Calculated properties

PBE0-D3(BJ)//ωB97X-D3(BJ) gives the gas-phase insertion SnCl2 + SiCl2 → Sn(SiCl3)Cl a 298 K reaction enthalpy of -120.8 kJ/mol. PBE0-D3(BJ)//ωB97X-D3(BJ) gives gas-phase Al(N(CH3)2)3 + O -> Al(CH3NCH2)(N(CH3)2)2 + OH a 298 K reaction enthalpy of -58.5 kJ/mol. r2SCAN-D4//ωB97X-D3(BJ) predicts that the metathesis reaction MoCl5 + In(CH3)3 → Mo(CH3)Cl4 + In(CH3)2Cl in the gas phase (remark: not checked against measurements) has a 298 K reaction enthalpy of -77.8 kJ/mol. PW6B95-D3(BJ)//ωB97X-D3(BJ) gives the gas-phase protolysis TaCp(CO)4 + N2H4 → Ta(NH2NH)(CO)4 + CpH (remark: the same calculation in ωB97M-V missed its lab check on transition metals' reaction enthalpies) a 298 K reaction enthalpy of 131.2 kJ/mol. CCSD(T)//ωB97X-D3(BJ) gives the gas-phase abstraction reaction of O atoms with GeH4 to give GeH3 and OH a 298 K reaction enthalpy of -64.6 kJ/mol. PBE0-D3(BJ)//ωB97X-D3(BJ) gives the gas-phase abstraction Rh(EtCp)(cod) + OH → Rh(cyclo[C(CH2CH2)CHCHCHCH])(cod) + H2O (cod: 1,5-cyclooctadiene) (remark: the same calculation in ωB97M-V missed its lab check on transition metals' reaction enthalpies) a 298 K reaction enthalpy of -69.2 kJ/mol. r2SCAN-D4//ωB97X-D3(BJ) gives the abstraction SiH(CH3)3(g) + NH2(g) → Si(CH3)3(g) + NH3(g) a 298 K reaction enthalpy of -53.0 kJ/mol. ωB97M-V//ωB97X-D3(BJ) predicts that the protonolysis channel of the gas-phase WCl6 + CH3C(O)OH reaction leading to W(CH3C(O)O)Cl5 + HCl (remark: this method missed its lab check on transition metals' reaction enthalpies) has a 298 K reaction enthalpy of -3.3 kJ/mol, a Gibbs free energy of the products relative to the reactants at 100 °C and 1 bar of -3.0 kJ/mol, a Gibbs free energy of the products relative to the reactants at 200 °C and 1 bar of -2.7 kJ/mol, a Gibbs free energy of the products relative to the reactants at 300 °C and 1 bar of -2.4 kJ/mol and a Gibbs free energy of the products relative to the reactants at 400 °C and 1 bar of -2.3 kJ/mol.